Computed values

compound, symmetry, case, theory, remark, result
BaYAgSe₃, No. 63, Y antisite on the Ba site, r2SCAN+rVV10 with HSE06 band edges, -, transition level ε(1+/0) measured from the VBM 2.03 eV; transition level ε(1+/0) measured down from the CBM 0.04 eV
La₄Zr₃O₁₂, No. 1, "Ni-on-Zr substitution, site 1a at 0.84 0.7 0.46", r2SCAN with HSE06 band edges, -, transition level ε(2-/3-) measured from the VBM 3.96 eV; transition level ε(2-/3-) measured down from the CBM 1.51 eV; transition level ε(3-/4-) measured from the VBM 4.80 eV; transition level ε(3-/4-) measured down from the CBM 0.67 eV
cubic SrTiO₃, -, Ru-on-Sr substitution, DD-RSH-CAM, "further charges may be stable; The perfect crystal gains by a distortion that a defect or a carrier set off in the larger supercell, so it is probably unstable at 0 K, and these numbers are for the undistorted form", transition level ε(4+/3+) measured from the VBM 0.68 eV; transition level ε(4+/3+) measured down from the CBM 3.58 eV; transition level ε(3+/2+) measured from the VBM 0.83 eV; transition level ε(3+/2+) measured down from the CBM 3.43 eV; transition level ε(2+/1+) measured from the VBM 1.96 eV; transition level ε(2+/1+) measured down from the CBM 2.30 eV
monoclinic Ga₂O₃, -, complex of a Li-on-Ga substitution and an In-on-Ga substitution, HSE06 hybrid DFT, -, transition level ε(0/1-) measured from the VBM 1.37 eV; transition level ε(0/1-) measured down from the CBM 2.81 eV; transition level ε(1-/2-) measured from the VBM 1.68 eV; transition level ε(1-/2-) measured down from the CBM 2.51 eV
stannite Cu₂BeSnS₄, -, Cu vacancy defect, HSE06 hybrid DFT, -, transition level ε(0/1-) measured from the VBM 0.08 eV; transition level ε(0/1-) measured down from the CBM 1.07 eV
alpha-quartz SiO₂, No. 154, complex of a C-on-O substitution and an As-on-Si substitution, HSE06 hybrid DFT, As_Si–C_O(+1) can rearrange into a lower defect; As_Si–C_O can rearrange into a lower defect, transition level ε(1+/0) measured from the VBM 3.00 eV; transition level ε(1+/0) measured down from the CBM 4.79 eV
wurtzite BeO, No. 186, complex of a Be vacancy defect and a B-on-Be substitution, r2SCAN meta-GGA, some electrons of B_Be–v_Be(-5) may be the host's own; B_Be–v_Be(-5) may not be converged, transition level ε(3-/5-) measured from the VBM 8.52 eV
Si₂Se₃S, No. 8, "N-on-Se substitution, site 2a at 0.37 0 0.09", HSE06 hybrid DFT, further charges may be stable, transition level ε(0/1-) measured from the VBM 0.89 eV; transition level ε(0/1-) measured down from the CBM 2.00 eV
Ba₄Zr₃O₁₀, No. 139, "O vacancy defect, site 4e at 0 0 0.07", HSE06 hybrid DFT, further charges may be stable, transition level ε(2+/1+) measured from the VBM 3.52 eV; transition level ε(2+/1+) measured down from the CBM 1.16 eV; transition level ε(1+/0) measured from the VBM 4.30 eV; transition level ε(1+/0) measured down from the CBM 0.38 eV
CuIn₃P₂Te₂, No. 115, "Cu antisite on the In site, site 1d at 0 0 0.5", r2SCAN+rVV10 with HSE06 band edges, further charges may be stable, transition level ε(0/1-) measured from the VBM 0.04 eV; transition level ε(0/1-) measured down from the CBM 0.76 eV; transition level ε(1-/2-) measured from the VBM 0.17 eV; transition level ε(1-/2-) measured down from the CBM 0.63 eV
antiperovskite Ca3SnO, Pm-3m, Li on Ca's site, HSE06 hybrid DFT, -, transition level ε(0/1-) measured from the VBM 0.00 eV; transition level ε(0/1-) measured down from the CBM 0.37 eV
MgCd₂ZnSe₄, No. 82, Mg vacancy defect, HSE06 hybrid DFT, further charges may be stable, transition level ε(2+/0) measured from the VBM 0.59 eV; transition level ε(2+/0) measured down from the CBM 1.63 eV; transition level ε(0/2-) measured from the VBM 1.00 eV; transition level ε(0/2-) measured down from the CBM 1.23 eV
cubic Y₂O₃, No. 206, complex of a N-on-O substitution and a Hf-on-Y substitution, HSE06 hybrid DFT, at or just beyond a band edge in HSE06, transition level ε(1-/2-) measured from the VBM 5.82 eV; transition level ε(1-/2-) measured down from the CBM -0.17 eV
RbZr₂(PO₄)₃, No. 167, Zr vacancy defect, HSE06 hybrid DFT, -, transition level ε(0/2-) measured from the VBM 2.20 eV; transition level ε(0/2-) measured down from the CBM 4.12 eV; transition level ε(2-/3-) measured from the VBM 2.76 eV; transition level ε(2-/3-) measured down from the CBM 3.57 eV; transition level ε(3-/4-) measured from the VBM 2.80 eV; transition level ε(3-/4-) measured down from the CBM 3.53 eV
delafossite AgAlO₂, No. 166, Al vacancy defect, r2SCAN with HSE06 band edges, further charges may be stable, transition level ε(2-/3-) measured from the VBM 1.38 eV; transition level ε(2-/3-) measured down from the CBM 1.42 eV
IrAs₃, No. 204, Si-on-As substitution, HSE06 hybrid DFT, -, transition level ε(0/1-) measured from the VBM 0.00 eV; transition level ε(0/1-) measured down from the CBM 0.75 eV